First-principles data

crystal & system & functional & remark & result \\
\hline
bare GaN(10-10) & surface Ga atom (bonded to 3 N, and to Ru of the adsorbate; 0.3 Å above the adsorbate-free surface's top heavy atom) beside intact adsorbed RuCp2, coverage 1.01 per nm² & PBEsol ΔSCF on r2SCAN+rVV10 geometries & its lab check passed, but had no case like this; partly dissociated, with a bond stretched by over 18% & core-level Ga 2p3/2 binding-energy shift (relative to the substrate's own line) -0.24 eV \\
hydroxyl-covered β-Ga$_{2}$O$_{3}$(010) slab with 5.8 terminal and 5.8 bridging OH per nm² of surface & surface Ga atom (bonded to 5 O, and to O of the adsorbate; 1.8 Å below the adsorbate-free surface's top heavy atom) beside intact adsorbed HCOOH, coverage 0.73 per nm² & r2SCAN ΔSCF on r2SCAN+rVV10 geometries & its lab check passed, but had no case like this; partly dissociated, with a bond stretched by over 18%; at best metastable, as a reacted form is lower & core-level Ga 2p3/2 binding-energy shift (relative to the substrate's own line) 0.20 eV; initial-state part of the Ga 2p3/2 shift (relative to the substrate's own line) -0.03 eV; final-state (screening) part of the Ga 2p3/2 shift (relative to the substrate's own line) 0.23 eV \\